First-principles data

r2SCAN predicts that hexagonal ordered Sc<sub>2</sub>Ga<sub>0.5</sub>Al<sub>0.5</sub>N [P-6m2] has a mean interband ε2 from 800 to 2500 nm of 19.